Calculations on the gas-phase ligand-exchange reaction RuOF4 + Al(CH3)3 → RuO(CH3)F3 + Al(CH3)2F with transition-state theory with Eckart tunneling on PBE0-D3(BJ)//ωB97X-D3(BJ) (ωB97X-V for some structures) (remark: not checked against measurements; overstated, as the saddle lies below the reactants) yield a log10 of the rate constant in cm³ molecule⁻¹ s⁻¹ (100 °C, high-pressure limit) of -11.1, a log10 of the rate constant in cm³ molecule⁻¹ s⁻¹ (200 °C, high-pressure limit) of -11.8, a log10 of the rate constant in cm³ molecule⁻¹ s⁻¹ (300 °C, high-pressure limit) of -12.2 and a log10 of the rate constant in cm³ molecule⁻¹ s⁻¹ (400 °C, high-pressure limit) of -12.5.

Calculations on the Cd(Si) defect in 4H-SiC (Si_h site, net magnetic moment 3 μB when the charge is +1 and 2 μB when it is 0) with HISS (remark: such values missed their lab check) yield an emission width at 0 K (electron capture at charge +1) of 0.36 eV and an emission width at 0 K (hole capture at charge 0) of 0.34 eV.

With r2SCAN+rVV10, we obtain for Sr3Ti2O7 in the Ruddlesden-Popper structure (I4/mmm symmetry, relaxed to zero stress, a ≤ b along the ideal RP parent axes) a lattice constant a of 3.891 Å, a lattice constant b of 3.891 Å, a lattice constant c of 20.293 Å and a volume per formula unit of 153.58 Å³.

Calculations on migration of the bromine interstitial in tetragonal CuAl2 (space group I4/mcm) with r²SCAN (remark: not checked against measurements; the small cell strains the interstitial, raising its energy; the small cell strains the saddle, raising its energy; the whole cell distorts at a saddle, so it may depend much on the cell's size; one hop wasn't confirmed by a DFT saddle, so a barrier may be higher) yield a migration barrier for diffusion along [001] (without zero-point energy) of 1.31 eV and a migration barrier for diffusion along [001] (with zero-point energy) of 1.29 eV.

Calculations on an O atom (bonded to 1 In and 3 Zn; 3.06 Å from the defect) at an O vacancy (charge 0; the missing O was bonded to 3 In; nearest metals In at 1.7 Å, In at 1.8 Å, In at 2.1 Å, Zn at 3.1 Å and In at 3.2 Å) in amorphous form of InGaZnO4 with r²SCAN (remark: not checked against measurements; a learned potential made the glass; with the core hole its sign may differ) yield an initial-state O 1s binding-energy shift (relative to its element's mean in the defect-free film) of 0.04 eV and an initial-state O 1s binding-energy shift (relative to the same atom without the defect) of -0.16 eV.

With r²SCAN, we obtain for ZrO2:Al (Pca2₁, Al on 12.5% of cation sites, 3.12% of O sites vacant for charge balance), dopants filling adjacent (010) cation planes in turn (no applied stress, Zr28Al4O62 model cell, single-domain crystal, axis convention: 1 the longest axis, 3 parallel to P on the fluorite-referenced branch) (remark: not checked against measurements; the polar phase is strongly distorted) a piezoelectric constant e33 of -0.52 C/m², a piezoelectric constant e31 of 0.04 C/m², a piezoelectric constant e32 of -0.84 C/m², a piezoelectric constant e15 of -0.12 C/m² and a piezoelectric constant e24 of 1.11 C/m².

Calculations on the reaction Si-O + H2O → Si-OH + H-O of one molecule with one Si-O bond in organosilicate glass (SiCOH) with CH3/Si = 1/3 (Si30C10O55H30 model) (breaking one 1.62 Å bond, chosen for its low saddle-point energy, between an attacked Si with 4 O ligands and a leaving O linking 2 Si at an angle of 122°) with transition-state theory on r2SCAN+rVV10 (remark: not checked against measurements; the glass is a bond-switching model; may be several orders of magnitude too high; no tunnelling or back reaction) yield a log10 of the rate constant in s⁻¹ (once the molecule is beside the bond, 25 °C) of -3.3 and a log10 of the rate per bond in s⁻¹ (in equilibrium with the gas at 1 bar, 25 °C) of -3.6.

With GGA-PBEsol, we obtain for wurtzite AlN with Zn on 8.33% of the cation sites and Zr on 8.33% of the cation sites (stress-free, one quasi-random Al40Zn4Zr4N48 cell) a longitudinal sound speed along c at open circuit of 9.32 km/s.

With GGA-PBEsol, we obtain for polar orthorhombic (Pca21) Hf0.5Zr0.5O2 ((001) film at +2% biaxial strain, one quasi-random Hf16Zr16O64 cell, single domain, axis 1 the long one and 3 along the polarization as counted from fluorite) (remark: not checked against measurements) a piezoelectric constant e33 of -2.08 C/m², a piezoelectric constant e31 of -2.82 C/m², a piezoelectric constant e32 of -1.91 C/m², a piezoelectric constant e15 of -0.56 C/m² and a piezoelectric constant e24 of 0.56 C/m².

Calculations on a double selenium vacancy on neighbouring sites of one atomic plane in unsupported monolayer InSe with rev-vdW-DF2 (remark: not checked against measurements) yield a binding energy (positive if they attract) (between neutral defects) of 0.02 eV.

Calculations on the reaction CNH2* → NH2* + C* on Ni/Si-terminated NiSi(010) (axes b < a < c) with harmonic transition-state theory on optB88-vdW//rev-vdW-DF2 (remark: the same calculation in rev-vdW-DF2 missed its lab check on barriers) yield a log10 of the forward rate constant in s⁻¹ (200 °C) of 3.9, a log10 of the forward rate constant in s⁻¹ (300 °C) of 5.6, a log10 of the forward rate constant in s⁻¹ (400 °C) of 6.8 and a log10 of the backward rate constant in s⁻¹ (300 °C, per site at unit coverages) of 2.0.

Calculations on Au grown pseudomorphically on Zn(0001) with RPBE (remark: the same calculation in r2SCAN+rVV10 missed its lab check on wetting) yield an energy per atom to add monolayer 1 from the unstrained bulk metal (negative if it wets) of 0.10 eV, a change in surface energy from the first monolayer, against the bulk metal of 0.25 J/m², a binding energy per atom of the first monolayer against free atoms (positive if bound) of 2.36 eV and an energy per atom to bury the first monolayer under the substrate's top layer of 0.01 eV.